## NaLi2Ta3O6 (space group Cm)
GGA-PBEsol results
volume per atom: 10.1 Å^3/atom

## Sc3GaO (space group Pmmm)
MACE-MPA-0 (machine-learned potential) results
softest optical mode frequency at q = 0 (negative if unstable): 106.7 1/cm

## trigonal GaHLiSb (space group P3m1)
GGA-PBEsol results
softest optical mode frequency at q = 0 (negative if unstable): -99.42 1/cm
average high-frequency dielectric constant: 12.15
mean long-wavelength refractive index: 3.485

## tetragonal As4Be2SiSn (space group I-4)
r²SCAN results
remark: without LO-TO splitting
top zone-centre optical mode: 547 1/cm

## Hf2GaBi3 (space group P-4m2), at 3 GPa
vdW-DF3-opt1 results
D(E) averaged from about 0.2 eV below to about 0.2 eV above EF: 0.443 states/eV per atom

## tetragonal GeHfTi (space group I4/mmm)
HSE12s results
volume per atom: 17.7 Å^3/atom

## monoclinic CoMg2O6Sr3 (space group C2)
r²SCAN results
average bond length from Mg to its 4 closest atoms: 1.944 Å
average bond length from Co to its 4 closest atoms: 1.966 Å

## Mo2N (space group P-31m)
r²SCAN results
E_f: -0.32 eV atom⁻¹
experiment: Mo2N (phase not stated): formation enthalpy = -19.5 kcal/mol (298.15 K, combustion calorimetry)

## BaInP (space group P3m1)
PET-OMAD-S (machine-learned potential) results
E_f: -0.66 eV atom⁻¹

## orthorhombic Bi4O4Se3 (space group Amm2)
SevenNet-l3i5 (machine-learned potential) results
E_f: -0.86 eV atom⁻¹

## monoclinic GaO4Sb (space group C2/m), using the ScSbO4 cell parameters
optB88-vdW results
computed band-gap energy: 0.49 eV

## trigonal C2In2VZr3 (space group P3m1)
PET-MAD-S 1.6 (machine-learned potential) results
c44: 68.26 GPa
ν_VRH: 0.210
vL (polycrystal): 5.355 km s⁻¹
vt (polycrystal): 3.243 km s⁻¹
θD from the mean sound velocity: 414.4 K

## monoclinic Br4C6O6Ru2 (space group C2/m), P = 2 GPa
r2SCAN+D3(BJ) results
computed minimum direct band gap: 2.570 eV

## tetragonal CuPd2Ta (space group I4/mmm)
GGA-PBEsol results
D(E) averaged from about 0.2 eV below to about 0.2 eV above EF: 0.504 states/eV per atom
average Fermi velocity: 2.810 10⁵ m/s
G_Hill: 80.90 GPa
isotropic Young's modulus in the Voigt–Reuss–Hill (VRH) scheme: 216.8 GPa
c11: 274.9 GPa
c12: 218.0 GPa

## rhombohedral CZnZr2 (space group R-3m)
DFT-LDA results
computed band-gap energy: 0.00 eV

## rhombohedral O6SiSn2Zr (space group R3)
rVV10 results
E_f: -2.38 eV atom⁻¹

## rhombohedral Br6SrTh (space group R-3)
GGA-PBEsol results
εs: 7.9

## tetragonal AuNi (space group P4/nmm), P = 6 GPa
EAM (force field) results
volume per atom: 13.5 Å^3/atom

## monoclinic AlO4V (space group C2/m)
AM05 results
volume per atom: 10.7 Å^3/atom

## MgZn3S2Se2 (space group R-3m), on the lattice of MgCd3S2Se2
MACE-MPA-0 (machine-learned potential) results
remark: without LO-TO splitting
top zone-centre optical mode: 227 1/cm

## Ga6NP4As (space group R3)
r2SCAN+D3(BJ)+SOC results
volume per atom: 18.6 Å^3/atom

## MoRuNiAl (space group F-43m), on the lattice of TiRuNiAl
rMS-RPBEl results
D(E) averaged from about 0.2 eV below to about 0.2 eV above EF: 0.981 states/eV per atom
average Fermi velocity: 2.180 10⁵ m/s
near-EF spin polarization: -61.71 %
max. atomic spin moment ms: 0.589 μ_B

## hexagonal C2GaSnV4 (space group P-6m2)
PET-OMat-S (machine-learned potential) results
G_Hill: 101.0 GPa
isotropic Young's modulus in the Voigt–Reuss–Hill (VRH) scheme: 248.3 GPa
c11: 282.1 GPa
c12: 79.15 GPa
c13: 95.40 GPa
c33: 270.1 GPa

## Ta2Os (space group P-3m1)
DFT-LDA results
volume per atom: 16.0 Å^3/atom